Substitutional Ir on the Ga site in β-Ga₂O₃ in #12 (charge +2, spin 1, on the Ga site with 6 O at a mean 2.00 Å, about Cs symmetry) was studied in PBEsol on HSE06 geometries, where its total spin population on the Ga atoms equals 0.04 electrons, its total spin population on the Ir atoms equals 1.01 electrons and its total spin population on the O atoms equals 0.95 electrons.

Mg on Ga's site next to Mn on Ga's site in wurtzite GaN in P63mc (charge +1, spin 1, about Cs symmetry) was studied in r²SCAN on HSE06 geometries, where its total spin population on the Ga atoms equals 0.11 electrons, its total spin population on the Mg atoms equals 0.01 electrons, its total spin population on the Mn atoms equals 1.96 electrons and its total spin population on the N atoms equals -0.07 electrons.

A defect pair of a missing P atom and substitutional Mg on the Ga site in zinc-blende GaP (q = -3, S = 1/2, approximate Cs symmetry) was studied in DD-PBE0 on HSE06 geometries, where its total spin population on the Ga atoms equals 0.54 electrons, its total spin population on the Mg atoms equals 0.07 electrons and its total spin population on the P atoms equals 0.40 electrons.